First-principles data

[optB88-vdW//rev-vdW-DF2] H adatom on Cl-precovered, Si-terminated NbSi2(10-12) (5.2 Cl/nm²), 1.53 nm² cell (remark: the same calculation in rev-vdW-DF2 missed its lab check on clean surfaces): formation energy (against H2(g)) = -0.20 eV, change in adsorption energy from the clean surface (positive if weaker) = 0.23 eV
[rev-vdW-DF2] adsorbate-free Rh(111) surface, ordered monolayer of the alcohol C4H10O (R-OH → RO* + ½ H2, R = butyl), 4.6 molecules per nm², 2 per cell (remark: this kind of calculation missed its lab check): monolayer thickness (from the uncoated surface's top atom to the molecules', not counting H) = 5.8 Å
[optB88-vdW//rev-vdW-DF2] the reaction TiCl4* + H* → TiCl3* + HCl* on Al-terminated γ-TiAl(110) precovered with 8.8 H per nm², 1.37 nm² cell (remark: the same calculation in rev-vdW-DF2 missed its lab check on clean surfaces' barriers; the barrier may be too high, as the path starts above the reactants' lowest state; the layer rearranges into a higher form than its reference, and a lower one may exist; only an estimate, as no saddle converged): activation barrier from the separately adsorbed reactants = 2.59 eV, energy of the transition state less that on the clean surface, both relative to the gas = 0.50 eV
[hybrid DFT (HSE06)] rutile GeO2 (P42/mnm), Fe on Ge's site, in its lowest form at each charge (remark: the supercell may bias an open shell's anisotropy; not checked against measurements): change in formation energy at a hydrostatic volume change of -1.5% (charge -1, Fermi level at the valence band top) = 116 meV, change in formation energy at a hydrostatic volume change of +1.5% (charge -1, Fermi level at the valence band top) = -111 meV, change in formation energy at -2% biaxial strain in the (001) plane (charge -1, Fermi level at the valence band top) = 195 meV, change in formation energy at +2% biaxial strain in the (001) plane (charge -1, Fermi level at the valence band top) = -139 meV, change in formation energy at -1% strain under uniaxial stress along [100] (charge -1, Fermi level at the valence band top) = 29 meV, change in formation energy at +1% strain under uniaxial stress along [100] (charge -1, Fermi level at the valence band top) = -18 meV
[r2SCAN + T-matrix and Boltzmann transport] monoclinic ZrO2 (P21/c), Si on Zr's site, neutral, Si relaxed off the site, 1e20 defects/cm³, axes a < b < c (remark: this method missed its lab check; the host's anharmonic force constants fit less well than usual): lattice thermal conductivity at 300 K (along a) = 8.46 W/(m K), lattice thermal conductivity at 300 K (along b) = 9.70 W/(m K), lattice thermal conductivity at 300 K (perpendicular to a and b) = 7.58 W/(m K)
[HISS + transition-state theory with a kT/h prefactor] O3≡Si• dangling bond near the SiO2/Si0.75Ge0.25(110) interface, with the Si0.75Ge0.25 pseudomorphically strained to Si, 4.3 Å into the amorphous SiO2 from interface 2, total charge 0, reaction: Si-H → bare Si + H on a nearby anion (remark: one path at one site in one model; the same calculation in HSE06 missed its lab check): log10 of the zero-point-corrected forward rate per second (at 125 °C) = -37.8, log10 of the zero-point-corrected forward rate per second (at 400 °C) = -16.8
[BEEF-vdW on rev-vdW-DF2 geometries] adsorbate-free Ir(111) surface, ordered monolayer of the phosphonic acid C11H25O3P (R-PO(OH)2 → RPO3H* + ½ H2, R = undecyl), 4.49 molecules per nm², 2 per cell (remark: not checked against measurements; a thicker slab probably binds a little more strongly): reaction energy per molecule (from the uncoated surface and the gas, negative if favourable) = -1.49 eV
[hybrid DFT (HSE06)] wurtzite aluminium nitride (No. 186), Ga substitutional on Al complexed with an Y substitutional on Al, charge +1, spin 1/2, about C1 symmetry, nucleus: Al with 4 N at 1.85 to 1.90 Å, 5.23 Å from the atom with the most spin (remark: the isotropic part lacks core polarization): isotropic ²⁷Al hyperfine coupling a = 4.28 MHz, axial ²⁷Al hyperfine coupling b (A∥ = a + 2b) = -0.17 MHz
[ωB97M-V/C-PCM//B3LYP-D4] aqueous-phase scission by HCl of the In–O linkage in the [In(OH)3–OSi(OH)3]⁻ cluster representing a silicate of indium, 3 further explicit waters, etchant at 1 mol/L, its parts already together, a path on which the metal first binds the new group (remark: this method missed its lab check; includes the metal's uptake of water; the metal may hold too few waters; forms with a further bridge, which can be much lower, were left out): Gibbs energy of the reactant complex relative to the separated reactants (25 °C) = -79.2 kJ/mol, Gibbs energy of the second transition state relative to the separated reactants (2 H transfers, 25 °C) = -71.5 kJ/mol
[LAK on r2SCAN geometries] amorphous InGaZnO_x (In/Ga/Zn molar ratio 2/3/1), Zn atom (bonded to 4 O; 3.71 Å from the defect) at an O vacancy (charge +2; the missing O was bonded to 2 Ga and 1 Zn; nearest metals Ga at 1.7 Å, Ga at 2.3 Å, Zn at 2.5 Å, Ga at 3.4 Å and Zn at 3.7 Å) (remark: such values missed their lab check; a learned potential made the glass; includes a lasting rearrangement of the glass): quadrupole coupling C_Q of ⁶⁷Zn = 33.6 MHz
[r2SCAN+rVV10//rev-vdW-DF2] dissociation of adsorbed HCOOH into adsorbed COOH and H on C2H5-precovered Ru(10-15) (5.9 C2H5 per nm²), 1.35 nm² cell (remark: the same calculation in rev-vdW-DF2 missed its lab check on clean surfaces' barriers; the layer has a lower arrangement that the search missed; the search may have missed a lower arrangement of the layer; the clean surface's value is doubtful): energy of the transition state less that on the clean surface, both relative to the gas = 1.28 eV
[DFT (r2SCAN)] regular O atom (as a self-trapping site) near the interface of amorphous HfO2 on amorphous SiO2, 0.6 Å into the amorphous HfO2 from interface 2, at a site bonded to 1 Hf + 1 Si (remark: one site in one model; shallow levels aren't counted): stable charge across the gap of amorphous HfO2 = 0.00 e
[one-shot HSE06 on r2SCAN+rVV10 orbitals and geometries] m-HfO2 (001) slab in vacuum (P21/c, 6 cation layers), 2×1 cell, bare, doped with 2 Dy for Hf and 1 O vacancy per 53 Å² cell, dopants in the outermost cation layer (remark: the same calculation in r2SCAN+rVV10 missed its lab check): segregation energy from the film's middle (negative if favorable) = -0.926 eV per Dy
[hybrid DFT (HSE06)] interstitial O near the a-HfO2/a-Al2O3 interface, 4.4 Å into the amorphous HfO2 from interface 2, bonded to 1 Hf + 2 O at charge +2, bonded to 3 Hf at charge -2 (remark: one site in one model; not converged with the cell's size; this method missed its lab check; includes rebonding): mass-weighted displacement ΔQ between the charge states (0/-2) = 25.5 amu^½ Å
[RPBE//rev-vdW-DF2] Co(CO)3(NO) adsorbed on Si-terminated CoSi2(111) precovered with 8.1 H per nm², 1.12 nm² cell (remark: the same calculation in rev-vdW-DF2 missed its lab check on clean surfaces; the layer rearranges into a lower form than its reference): adsorption energy (negative if bound) = 0.21 eV, change in adsorption energy from the clean surface (positive if weaker) = 0.00 eV
[hybrid DFT (HSE06)] tetragonal SrTiO3 (I4/mcm), Mn on Ti's site, charge -1, spin 2, about C1 symmetry, nucleus: O with 1 Ti at 1.93 Å, 1 Mn at 1.94 Å and 4 Sr at 2.71 to 2.79 Å, 1.94 Å from the atom with the most spin (remark: some of the distortion may be the host's own): principal ¹⁷O hyperfine value (smallest in size) = -0.93 MHz, principal ¹⁷O hyperfine value (middle in size) = -1.21 MHz, principal ¹⁷O hyperfine value (largest in size) = 2.96 MHz, core-polarization part of the isotropic ¹⁷O hyperfine coupling = 0.05 MHz